First-principles data

B2GP-PLYP-D3(BJ)//ωB97X-D3(BJ) run on gaseous MoO2(acac)⁻, triplet, anion of: (acetylacetonato)dioxomolybdenum (remark: the singlet is spin-contaminated, so the true gap is probably about twice this; a ground state's spin is unsure) finished: electronic energy of the singlet relative to the triplet = 0.03 eV
scalar-relativistic r2SCAN run on neutral Zr atom interacting with a neutral Pb atom in vacuum, lowest-energy electronic solution found, classical scattering integral over the repulsive part of the pair potential, energy as E_CM (remark: not checked against measurements) finished: momentum-transfer cross section (at 100 eV) = 5.77 Å², momentum-transfer cross section (at 300 eV) = 3.65 Å², momentum-transfer cross section (at 1000 eV) = 2.08 Å², momentum-transfer cross section (at 3000 eV) = 1.15 Å²
r2SCAN+rVV10 run on Ag(111)-supported Al6 cluster, most favorable lying-down configuration finished: shortest Al-Al distance within the cluster = 2.68 Å, shortest distance to a surface Ag atom = 2.61 Å, net Bader charge on the cluster = 2.90 e, net Hirshfeld spin moment on the cluster = 0.0 μB, adhesion energy against the free cluster frozen in this shape (positive if bound) = 9.66 eV
transition-state theory on rev-vdW-DF2//r2SCAN+rVV10 run on bare TiN(100) slab, reaction [C5H4N]* + Ru(tmm)(CO)3 → [C5H4N]Ru(tmm)(CO)2* + CO (Ru(tmm)(CO)3 = tricarbonyl(trimethylenemethane)ruthenium) at a full inhibitor layer of pyridine (bound by pyridine → C5H4N* + ½ H2; 4.5 per nm²), surface cell area 1.78 nm², p = 10 Pa (remark: not checked against measurements; from a constrained structure, not a true saddle; its electronic state is in doubt; with estimated vibrations) finished: log10 of the rate constant of the reaction from the adsorbed state in s⁻¹ (250 °C) = -53.9
HSE06 run on O vacancy near the monoclinic-HfO2(001)/amorphous-SiO2 interface, 6.0 Å into the amorphous SiO2 from interface 1, total charge 0, reaction: Si-Si + H2 → Si-H + H-Si (remark: one path at one site in one model; an end point may not be fully relaxed; the path dips below its start; the reactants have a lower arrangement; not checked against measurements) finished: forward barrier = 2.49 eV, reaction energy (final less initial state) = -0.02 eV
HSE06 run on near-interface Si dangling bond with three O neighbours in SiO2/Si(001) (model 2), 2.6 Å into the amorphous SiO2 from interface 1, total charge 0, reaction: Si-H + NH3 → Si-NH2 + H2 (remark: one path at one site in one model; an end point may not be fully relaxed; more than one step, with one saddle converged; not checked against measurements) finished: energy of the transition state relative to the neutral passivated site alone and NH3 in the gas = 2.21 eV
PBEsol run on Hf0.5Zr0.5O2:Ti (Pca2₁, Ti on 6.25% of cation sites), (111) film, +1% epitaxial strain, one Hf15Zr15Ti2O64 SQS supercell (remark: not checked against measurements) finished: lattice constant a = 5.265 Å, lattice constant b = 5.031 Å, lattice constant c = 5.055 Å
r2SCAN + SOC + Boltzmann transport with a constant mean free path run on tetragonal CaRh2Si2 (I4/mmm, No. 139), r²SCAN geometry (remark: not checked against measurements) finished: transverse orbital magnetoresistance Δρ/ρ (averaged over three axes, with field times mean free path at 100 T nm) = 0.55 %, transverse orbital magnetoresistance Δρ/ρ (averaged over three axes, with field times mean free path at 1000 T nm) = 16 %, longitudinal orbital magnetoresistance Δρ/ρ (averaged over three axes, with field times mean free path at 100 T nm) = 0.15 %, longitudinal orbital magnetoresistance Δρ/ρ (averaged over three axes, with field times mean free path at 1000 T nm) = 7.8 %
ωB97M-V//ωB97X-D3(BJ) run on gas-phase dissociation Rh(hfac)(cod)⁻ → Rh(cod)⁻ + hfac, cod: 1,5-cyclooctadiene, hfac: hexafluoroacetylacetonato (remark: not checked against measurements; a ground state's spin is unsure) finished: dissociation energy at 0 K = 6.10 eV
r2SCAN+rVV10 run on clean NiSi(010) surface (indexed in Pnma with b as the shortest axis), C atom (bonded to 3 C) of intact adsorbed Pt(MeCp)Me3, surface coverage 0.89 nm⁻² (remark: the thin slab distorts; the surface is metastable, as it has a lower form; partly dissociated, with a bond stretched by over 18%; at best metastable, as a reacted form is lower) finished: shortest bond length C-C = 1.38 Å, longest bond length C-C = 1.49 Å, height above the adsorbate-free surface's top heavy atom = 3.3 Å
r²SCAN run on fcc Au, Mn–vacancy complex (MnAu–VAu), in the energetically most favorable arrangement on its migration route finished: local moment on the solute = 4.3 μB, change in the total moment from the defect = 4.8 μB
LDA run on cubic rocksalt (B1) GaN with 25% erbium substitution on the cation sublattice, zero pressure, one Ga36Er12N48 SQS (remark: not checked against measurements) finished: lattice constant a = 4.397 Å
HSE06 on r2SCAN geometries run on β-Ga2O3 (C2/m) with Ti on 8.33% of the Ga sites (3.2×10²¹ cm⁻³), periodic array of neutral dopants, site beside 6 O, at the undoped r2SCAN lattice, no spin-orbit coupling (remark: not checked against measurements) finished: mean energy of the lowest minority-spin Ti d level in the conduction band (above the valence band edge) = 6.82 eV, bottom of the lowest minority-spin Ti d level in the conduction band (above the valence band edge) = 6.52 eV, top of the lowest minority-spin Ti d level in the conduction band (above the valence band edge) = 7.02 eV, filling of the lowest minority-spin Ti d level in the conduction band = 0.0 %, share on Ti of the lowest minority-spin Ti d level in the conduction band = 77 %
PBE0-D3(BJ) run on gas-phase reaction SiBr3 → SiBr2 + Br finished: bond dissociation enthalpy at 298 K = 228.6 kJ/mol, reaction entropy at 298 K and 1 bar = 126 J/(mol K)
HSE06 on r2SCAN geometries run on a-InGaO (In:Ga = 2:1), In atom (bonded to 5 O; 3.91 Å from the defect) at an O vacancy holding one H (charge +1; as H on metal; the missing O was bonded to 1 In and 2 Ga; nearest metals Ga at 2.1 Å, Ga at 2.5 Å, In at 3.1 Å, Ga at 3.2 Å and Ga at 3.6 Å) (remark: such values missed their lab check, which had only other elements; a learned potential made the glass) finished: quadrupole coupling C_Q of ¹¹⁵In = 226 MHz
PBEsol on rescaled r2SCAN geometries (VASP) run on cubic Ru (Fm-3m, No. 225), substitutional Hf on the Ru site at the (111) intrinsic stacking fault (remark: not checked against measurements) finished: segregation energy (on the site nearest the fault plane, negative if bound) = 0.450 eV, segregation energy (on the lowest site near the fault, negative if bound) = -0.089 eV
HSE06 run on V_O–2H complex near the a-SiO2/a-InGaZnO4 interface in model 2, a-InGaZnO4 side of interface 1, d = 3.2 Å (remark: one site in one model; the passivant doesn't stay bonded at the defect) finished: net spin moment (charge state +2) = 0.00 μB
r²SCAN run on Si-I, C substitutional (CSi), charge 0, Td symmetry, local vibrational mode: the only one, 3-fold degenerate finished: isotope shift of the harmonic wavenumber (¹³C in place of ¹²C at the defect's C) = -18.5 cm-1
ωB97M-V/C-PCM//B3LYP-D4 run on Si–O bond cleavage by HCl in the low-k organosilicate cluster model Si(CH3)3-OSiH3 in aqueous solution, 3 additional explicit water molecules, 1 M preassociated etchant, direct pathway without adduct formation (remark: this method missed its lab check; the change with temperature is unreliable) finished: log10 of the Eyring rate per bond in s⁻¹ (80 °C, 1 mol/L of preassociated etchant) = -1.2
scalar-relativistic Hartree-Fock run on an isolated pair of neutral Cl and Fe atoms, lowest electronic state found, head-on collision, by centre-of-mass energy (remark: not checked against measurements) finished: distance of closest approach (at 1000 eV) = 0.4759 Å, distance of closest approach (at 3000 eV) = 0.3186 Å
DD-PBE0 on HSE06 geometries run on w-AlN, vacant Al site (VAl), charge 0, spin 3/2, about C3v symmetry, nucleus: N with 3 Al at 1.86 Å, 3.36 Å from the atom with the most spin finished: isotropic ¹⁴N hyperfine coupling a = 9.92 MHz, axial ¹⁴N hyperfine coupling b (A∥ = a + 2b) = 8.56 MHz, quadrupole coupling eQVzz/h of ¹⁴N = 3.59 MHz, net spin on the atom (in its Voronoi cell) = 0.548 electrons
a collision-limit estimate on ωB97M(2)//PBE0-D3(BJ) run on the gas-phase reaction Ru(CO)4(PH3) → Ru(CO)3(PH3) + CO (remark: not checked against measurements) finished: log10 of an upper bound on the high-pressure rate constant in s⁻¹ (200 °C) = 2.5, log10 of an upper bound on the high-pressure rate constant in s⁻¹ (300 °C) = 5.2, log10 of an upper bound on the high-pressure rate constant in s⁻¹ (400 °C) = 7.1
rev-vdW-DF2 run on Br in place of one Si atom 1.5 Å below the Si-terminated IrSi(011) surface, axes b < a < c (remark: metastable, as the impurity lies over 1 eV lower away from the site) finished: height of Br above the clean surface's top atoms = -1.41 Å, displacement of Br from the lattice site = 0.30 Å, distance from Br to the nearest Ir = 2.53 Å, distance from Br to the nearest Si = 2.82 Å, Bader charge of Br = -0.12 e, largest displacement of a host atom = 0.44 Å
LDA run on wurtzite AlN with 25% B on the cation sublattice, the B atoms occupying only every other basal plane, unstrained single-domain Al36B12N48 supercell (remark: not checked against measurements) finished: elastic constant C11 = 389 GPa, elastic constant C12 = 136 GPa, elastic constant C13 = 127 GPa, elastic constant C33 = 423 GPa, elastic constant C44 = 125 GPa
r²SCAN run on amorphous mixed oxide of indium, gallium and zinc in the atomic proportions 5:1:3, O atom (bonded to 3 In and 1 Ga; 3.70 Å from the defect) at interstitial H (charge -1; as H on metal; nearest metals In at 1.9 Å, In at 1.9 Å, In at 2.5 Å, In at 2.8 Å and Zn at 3.3 Å) (remark: such values missed their lab check; a learned potential made the glass; usually not the lowest form at this charge) finished: quadrupole coupling C_Q of ¹⁷O = 2.76 MHz, field-gradient asymmetry η = 0.32
ωB97M-V//r2SCAN+rVV10 run on amorphous HfO2 with 6.7 OH per 100 Å² of surface, reaction WF6 → WF5* + F*, supercell area of 1.19 nm² (remark: not checked against measurements; one patch of a glass that a learned potential made; other bonds change too) finished: reaction energy (from the separated reactants to the adsorbed products, with the surface annealed) = -1.96 eV
LDA on rescaled PBEsol geometries run on MoSi2, (3 2 -1) surface, C11b structure, unreconstructed, vicinal to (110), second lowest-energy edge termination in PBEsol at midway chemical potentials, whose least coordinated atom is Si with 5 neighbours, with 1 more Si atom per period than the crystal and its terraces would have (remark: not checked against measurements) finished: work function = 4.88 eV
r2SCAN on r2SCAN+rVV10 geometries run on Si0.5Ge0.5(100)-(2×1):H with one H per dimer atom, C atom (in C5H11O2; bonded to 4 C) of reacted tBuCOOH (turned into C5H11O2 (with H from the slab, on Si)), surface coverage 0.82 nm⁻² (remark: one random arrangement of the alloy; other products may be lower) finished: Bader charge of C (ground state) = 0.09 e, Bader charge of C (with the core hole, counting its charge) = -0.99 e, adsorbate's gain of Bader electrons with the core hole (which overstates the charge transfer) = 0.11
r²SCAN run on amorphous mixed oxide of indium, gallium and zinc in the atomic proportions 2:3:1, Zn atom (neighbours O at 1.90, 1.99, 2.00 and 2.11 Å; nearest metal Ga at 2.82 Å; 5.11 Å from the defect) at an O vacancy (charge +1; the missing O was bonded to 1 In, 1 Ga and 1 Zn; nearest metals In at 1.9 Å, Zn at 2.3 Å, Ga at 2.6 Å, In at 3.0 Å and In at 3.2 Å) (remark: not checked against measurements; a learned potential made the glass; the isotropic part lacks core polarization; this form is never the stable one in HSE06) finished: isotropic ⁶⁷Zn hyperfine coupling = 11.7 MHz, principal ⁶⁷Zn hyperfine value (smallest in size) = 11.2 MHz, principal ⁶⁷Zn hyperfine value (middle in size) = 11.4 MHz, principal ⁶⁷Zn hyperfine value (largest in size) = 12.5 MHz
HSE06 run on Σ3 [1-10] (11-1)/(-1-15) asymmetrical tilt grain boundary in diamond-structure carbon (remark: from thin grains and few k-points, so it can be tenths of an eV off; the two grains' band edges are offset, which narrows the gap; a lower structure may exist; the boundary was relaxed in a higher electronic state) finished: calculated band gap = 2.62 eV, highest occupied level relative to the bulk valence band maximum = -0.07 eV, lowest empty level relative to the bulk conduction band minimum = -2.71 eV
CCSD(T)//ωB97X-D3(BJ) run on splitting of a free TiCl2(OH)2 molecule into neutral TiCl(OH)2 and Cl fragments (remark: not checked against measurements; some of this molecule's thresholds have a large triples correction) finished: bond dissociation energy at 0 K = 4.09 eV
rev-vdW-DF2 on r2SCAN+rVV10 geometries run on one Li adatom on free-standing graphene with an isolated C vacancy at a biaxial tensile strain of 6% (remark: not checked against measurements; leaving the opening costs more) finished: barrier to pass through the sheet from where it lands = 1.17 eV